HSE06 on r²SCAN geometries run on amorphous mixed oxide of indium, gallium and zinc in the atomic proportions 2:3:1, In atom (bonded to 5 O; to 6 O without the defect; 2.81 Å from the defect) at interstitial H (charge -1; as H on metal; nearest metals In at 1.9 Å, In at 1.9 Å, In at 2.8 Å, Ga at 3.0 Å and Ga at 3.1 Å) (remark: such values missed their lab check, which had only other elements; a learned potential made the glass; usually not the lowest form at this charge; includes a lasting rearrangement of the glass) finished: ¹¹⁵In NQCC (C_Q) = 232 MHz
HSE06 on r²SCAN geometries run on amorphous In-Ga mixed oxide with a molar In-to-Ga ratio of 1:5, In atom (bonded to 5 O; 3.07 Å from the defect) at interstitial H (charge -1; as a hydroxyl; nearest metals Ga at 2.5 Å, In at 2.7 Å, Ga at 2.7 Å, Ga at 2.9 Å and Ga at 2.9 Å) (remark: such values missed their lab check, which had only other elements; a learned potential made the glass; metals trap two of the electrons, and in HSE06 such forms are almost never as stable as charge +1; the sign means little, as η is near 1) finished: ¹¹⁵In NQCC (C_Q) = 249 MHz
r2SCAN run on amorphous mixed oxide of indium, gallium and zinc in the atomic proportions 3:1:2, In atom (neighbours O at 2.06, 2.11, 2.17 and 2.19 Å; H at 1.81 Å; nearest metal Zn at 3.01 Å; 1.81 Å from the defect) at an O vacancy holding one H (charge -1; as H on metal; the missing O was bonded to 3 In; nearest metals In at 1.9 Å, In at 2.2 Å, In at 2.2 Å, Zn at 3.5 Å and Zn at 3.5 Å) (remark: such values missed their lab check, which had only other elements; a learned potential made the glass; it may ionize in a larger cell; metals trap two of the electrons, and in HSE06 such forms are almost never as stable as charge +1; includes a lasting rearrangement of the glass) finished: ¹¹⁵In NQCC (C_Q) = 226 MHz, ηQ = 0.73
HSE06 on r²SCAN geometries run on amorphous In-Zn mixed oxide with a molar In-to-Zn ratio of 1:1, In atom (bonded to 6 O; 3.83 Å from the defect) at an O vacancy with one H 2.3 Å away (charge -1; as H on metal; the missing O was bonded to 1 In and 3 Zn; the metals nearest to the vacant site are In at 1.5 Å, Zn at 1.7 Å, Zn at 1.9 Å, Zn at 2.4 Å and Zn at 3.4 Å) (remark: such values missed their lab check, which had only other elements; a learned potential made the glass; it may ionize in a larger cell; metals trap two of the electrons, and in HSE06 such forms are almost never as stable as charge +1) finished: ¹¹⁵In NQCC (C_Q) = 204 MHz
HSE06 on r²SCAN geometries run on amorphous mixed oxide of indium, gallium and zinc in the atomic proportions 3:1:1, In atom (bonded to 6 O; 2.68 Å from the defect) at an O vacancy holding two H (charge +2; as one H on metal and a hydroxyl; the missing O was bonded to 4 In; nearest metals In at 2.1 Å, In at 2.5 Å, In at 2.6 Å, In at 3.1 Å and In at 3.7 Å) (remark: such values missed their lab check, which had only other elements; a learned potential made the glass) finished: ¹¹⁵In NQCC (C_Q) = 177 MHz
HSE06 on r²SCAN geometries run on amorphous mixed oxide of indium, gallium and zinc in the atomic proportions 3:2:1, In atom (bonded to 6 O at 2.09 to 2.36 Å), pristine structure from quench run 4 (remark: such values missed their lab check, which had only other elements; a learned potential made the glass) finished: ¹¹⁵In NQCC (C_Q) = 333 MHz
LAK on r²SCAN geometries run on amorphous In-Zn mixed oxide with a molar In-to-Zn ratio of 1:5, In atom (bonded to 5 O; 3.08 Å from the defect) at an O vacancy holding two H (charge 0; as two H on metals; the missing O was bonded to 4 Zn; nearest metals Zn at 1.7 Å, Zn at 2.0 Å, Zn at 2.1 Å, Zn at 2.6 Å and In at 3.1 Å) (remark: such values missed their lab check, which had only other elements; a learned potential made the glass) finished: ¹¹⁵In NQCC (C_Q) = -187 MHz
HSE06 on r²SCAN geometries run on amorphous mixed oxide of indium, gallium and zinc in the atomic proportions 2:1:3, In atom (bonded to 6 O; 2.45 Å from the defect) at interstitial H (charge +1; as a hydroxyl; nearest metals Zn at 2.4 Å, Ga at 2.4 Å, In at 2.4 Å, Zn at 2.6 Å and In at 2.7 Å) (remark: such values missed their lab check, which had only other elements; a learned potential made the glass; includes a lasting rearrangement of the glass) finished: ¹¹⁵In NQCC (C_Q) = -193 MHz
r2SCAN run on amorphous In-Zn mixed oxide with a molar In-to-Zn ratio of 5:1, In atom (bonded to 6 O; 2.60 Å from the defect) at interstitial H (charge -1; as a hydroxyl; nearest metals In at 2.6 Å, In at 2.8 Å, In at 2.8 Å, In at 2.8 Å and In at 2.8 Å) (remark: such values missed their lab check, which had only other elements; a learned potential made the glass; it may ionize in a larger cell; metals trap two of the electrons, and in HSE06 such forms are almost never as stable as charge +1; includes a lasting rearrangement of the glass; the sign means little, as η is near 1) finished: ¹¹⁵In NQCC (C_Q) = 215 MHz, ηQ = 0.93
HSE06 on r²SCAN geometries run on amorphous In-Zn mixed oxide with a molar In-to-Zn ratio of 1:3, In atom (with a share of the trapped electrons; neighbours O at 2.09, 2.17 and 2.23 Å; nearest metal Zn at 2.62 Å; 2.74 Å from the defect) at interstitial H (charge -1; as a hydroxyl; nearest metals Zn at 2.3 Å, Zn at 2.5 Å, Zn at 2.7 Å, In at 2.7 Å and In at 2.7 Å) (remark: such values missed their lab check, which had only other elements; a learned potential made the glass; it may ionize in a larger cell; metals trap two of the electrons, and in HSE06 such forms are almost never as stable as charge +1) finished: ¹¹⁵In NQCC (C_Q) = -285 MHz, ηQ = 0.71
LAK on r²SCAN geometries run on amorphous In-Zn mixed oxide with a molar In-to-Zn ratio of 2:1, In atom (bonded to 5 O; to 6 O without the defect; 2.34 Å from the defect) at an O vacancy holding two H (charge +2; as one H on metal and a hydroxyl; the missing O was bonded to 4 In; nearest metals In at 2.1 Å, In at 2.3 Å, In at 2.3 Å, In at 2.7 Å and Zn at 3.7 Å) (remark: such values missed their lab check, which had only other elements; a learned potential made the glass) finished: ¹¹⁵In NQCC (C_Q) = -146 MHz
HSE06 on r²SCAN geometries run on amorphous mixed oxide of indium, gallium and zinc in the atomic proportions 2:1:2, In atom (bonded to 6 O; 2.65 Å from the defect) at interstitial H (charge -1; as a hydroxyl; nearest metals In at 2.6 Å, Zn at 2.6 Å, Zn at 2.6 Å, In at 2.7 Å and In at 2.8 Å) (remark: such values missed their lab check, which had only other elements; a learned potential made the glass; it may ionize in a larger cell; metals trap two of the electrons, and in HSE06 such forms are almost never as stable as charge +1) finished: ¹¹⁵In NQCC (C_Q) = 244 MHz
r2SCAN run on amorphous In-Ga mixed oxide with a molar In-to-Ga ratio of 2:1, In atom (neighbours O at 2.11, 2.15, 2.19, 2.19 and 2.26 Å; H at 1.88 Å; nearest metal Ga at 3.05 Å; 1.88 Å from the defect) at an O vacancy holding one H (charge -1; as H on metal; the missing O was bonded to 4 In; nearest metals In at 2.1 Å, In at 2.2 Å, In at 2.3 Å, In at 2.4 Å and Ga at 2.7 Å) (remark: such values missed their lab check, which had only other elements; a learned potential made the glass; it may ionize in a larger cell; metals trap two of the electrons, and in HSE06 such forms are almost never as stable as charge +1) finished: ¹¹⁵In NQCC (C_Q) = -77 MHz, ηQ = 0.16
r2SCAN run on amorphous mixed oxide of indium, gallium and zinc in the atomic proportions 10:1:1, In atom (bonded to 5 O; 3.75 Å from the defect) at an O vacancy (charge 0; the missing O was bonded to 3 In; nearest metals In at 2.1 Å, In at 2.2 Å, In at 2.8 Å, In at 3.6 Å and In at 3.6 Å) (remark: such values missed their lab check, which had only other elements; a learned potential made the glass; it may ionize in a larger cell; includes a lasting rearrangement of the glass) finished: ¹¹⁵In NQCC (C_Q) = -167 MHz, ηQ = 0.60
r2SCAN run on amorphous In-Zn oxide (In:Zn = 1:2), In atom (bonded to 6 O at 2.06 to 2.40 Å), defect-free, quenched sample 5 (remark: such values missed their lab check, which had only other elements; a learned potential made the glass) finished: ¹¹⁵In NQCC (C_Q) = -95 MHz, ηQ = 0.72
r2SCAN run on amorphous In-Ga mixed oxide with a molar In-to-Ga ratio of 1:1, In atom (bonded to 5 O and 1 H; to 6 O without the defect; 2.01 Å from the defect) at an O vacancy holding one H (charge -1; as H on metal; the missing O was bonded to 3 In and 1 Ga; nearest metals Ga at 1.7 Å, In at 2.0 Å, In at 2.4 Å, In at 2.7 Å and In at 2.9 Å) (remark: such values missed their lab check, which had only other elements; a learned potential made the glass; the structure isn't a minimum in HSE06; it may ionize in a larger cell; metals trap two of the electrons, and in HSE06 such forms are almost never as stable as charge +1) finished: ¹¹⁵In NQCC (C_Q) = 114 MHz, ηQ = 0.23
r2SCAN run on glassy In2O3, In atom (bonded to 5 O; 3.46 Å from the defect) at an O vacancy with one H 2.1 Å away (charge -1; as H on metal; the missing O was bonded to 3 In; the metals nearest to the vacant site are In at 1.6 Å, In at 1.8 Å, In at 2.1 Å, In at 3.6 Å and In at 3.8 Å) (remark: such values missed their lab check, which had only other elements; a learned potential made the glass; it may ionize in a larger cell; metals trap two of the electrons, and in HSE06 such forms are almost never as stable as charge +1) finished: ¹¹⁵In NQCC (C_Q) = 124 MHz, ηQ = 0.34
r2SCAN run on amorphous In-Ga oxide (In:Ga = 1:2), In atom (bonded to 6 O; 3.68 Å from the defect) at an O vacancy holding one H (charge -1; as H on metal; the missing O was bonded to 3 Ga; nearest metals Ga at 1.6 Å, In at 2.2 Å, Ga at 2.3 Å, Ga at 2.9 Å and Ga at 3.4 Å) (remark: such values missed their lab check, which had only other elements; a learned potential made the glass; metals trap two of the electrons, and in HSE06 such forms are almost never as stable as charge +1; the sign means little, as η is near 1) finished: ¹¹⁵In NQCC (C_Q) = 75 MHz, ηQ = 0.95
r2SCAN run on amorphous In-Ga oxide (In:Ga = 3:1), In atom (bonded to 6 O; 3.65 Å from the defect) at an O vacancy (charge 0; the missing O was bonded to 3 In and 1 Ga; nearest metals Ga at 1.6 Å, In at 2.0 Å, In at 2.3 Å, In at 2.7 Å and Ga at 3.4 Å) (remark: such values missed their lab check, which had only other elements; a learned potential made the glass; it may ionize in a larger cell) finished: ¹¹⁵In NQCC (C_Q) = -179 MHz, ηQ = 0.82
HSE06 on r²SCAN geometries run on amorphous mixed oxide of indium, gallium and zinc in the atomic proportions 4:1:1, In atom (bonded to 6 O at 2.07 to 2.61 Å), pristine structure from quench run 6 (remark: such values missed their lab check, which had only other elements; a learned potential made the glass) finished: ¹¹⁵In NQCC (C_Q) = -378 MHz
r2SCAN run on amorphous mixed oxide of indium, gallium and zinc in the atomic proportions 5:1:6, In atom (bonded to 6 O; to 5 O without the defect; 3.57 Å from the defect) at an O vacancy with one H 2.7 Å away (charge -1; as H on metal; the missing O was bonded to 1 In, 1 Ga and 1 Zn; the metals nearest to the vacant site are Ga at 1.6 Å, Zn at 1.7 Å, In at 2.3 Å, Zn at 3.2 Å and Zn at 3.7 Å) (remark: such values missed their lab check, which had only other elements; a learned potential made the glass; it may ionize in a larger cell; metals trap two of the electrons, and in HSE06 such forms are almost never as stable as charge +1) finished: ¹¹⁵In NQCC (C_Q) = 328 MHz, ηQ = 0.44
HSE06 on r²SCAN geometries run on amorphous mixed oxide of indium, gallium and zinc in the atomic proportions 1:4:1, In atom (bonded to 5 O at 2.09 to 2.17 Å), pristine structure from quench run 5 (remark: such values missed their lab check, which had only other elements; a learned potential made the glass) finished: ¹¹⁵In NQCC (C_Q) = 267 MHz
LAK on r²SCAN geometries run on amorphous mixed oxide of indium, gallium and zinc in the atomic proportions 5:1:3, In atom (bonded to 6 O; 3.44 Å from the defect) at an O vacancy holding one H (charge -1; as H on metal; the missing O was bonded to 3 In and 1 Zn; nearest metals In at 1.6 Å, In at 2.0 Å, Zn at 2.1 Å, In at 2.7 Å and In at 3.4 Å) (remark: such values missed their lab check, which had only other elements; a learned potential made the glass; it may ionize in a larger cell; metals trap two of the electrons, and in HSE06 such forms are almost never as stable as charge +1) finished: ¹¹⁵In NQCC (C_Q) = -191 MHz